Calculated properties

schafarzikite-type MgSb2O4
functional: r²SCAN
ΔEf: -1.9 eV atom⁻¹

intermetallic YMgNi4 (F-43m, #216)
functional: r²SCAN
ΔEf: -0.3 eV atom⁻¹

ZnO (P42/mnm)
functional: r2SCAN+rVV10
calculated density: 5.53 g/cc
formation energy with respect to competing phases: 38 meV/atom
E_coh per atom: 3.89 eV atom⁻¹
expt.: ZnO (P63mc): density 5.61 g/cm³ (bulk), cohesive energy 728.18 kJ/mol (atomisation enthalpy at 298 K)

intermetallic TiNb4AlSn2 (I4/mcm, #140)
functional: GGA-PBEsol
calculated energy gap: 0.0 eV

Cu4AuSc5O10 (R-3m)
functional: HSE
ΔEf: -2.5 eV atom⁻¹

cesium aluminum silicide (CsAlSi) (P4/nmm, #129)
functional: GGA-PBE
calculated density: 2.79 g/cc
formation energy with respect to competing phases: -10 meV/atom
E_coh per atom: 2.97 eV atom⁻¹
D(EF): 0.19 per eV per atom

intermetallic Y2Rh2Al (C2/c, #15)
functional: r²SCAN
calculated density: 6.76 g/cc
formation energy with respect to competing phases: 11 meV/atom
E_coh per atom: 5.47 eV atom⁻¹
D(EF): 0.50 per eV per atom

strontium thorium phosphide (Sr2ThP2) (P-3m1, #164)
functional: r2SCAN+rVV10
maximum on-site magnetic moment: 0.06 μB
μ_0M_s: 0.02 T
magnitude of the spin polarisation P at the Fermi energy: 10 %

Ac2AuSi (Amm2)
functional: r²SCAN
net magnetic moment μ: 0.0 μB/atom

Si–30% Ge alloy with Ga and P concentrations of 10^19.6 and 10^16 cm⁻³ respectively, grown at 900 °C under a hydrogen partial pressure of 10^0 bar and post-annealed at 625 °C
functional: HSE (25% exact exchange in Si, 33% in Ge) defect energies with mass action
log10 of the hole concentration in cm⁻³: 19.60
common logarithm of the solubility per cubic centimeter: 19.99
supersaturation of the dopant: -0.192 eV

Th3SbO5 (P4/nmm, #129)
functional: r2SCAN+rVV10
calculated density: 9.91 g/cc
E_coh per atom: 7.66 eV atom⁻¹
D(EF): 0.14 per eV per atom

Ag2SeO4 (Fd-3m, #227), point defect H(i)
functional: the study of a defect (r2SCAN, against HSE06's band edges)
defect formation enthalpy at mid-gap EF under the growth conditions most favourable to the defect: 0.54 eV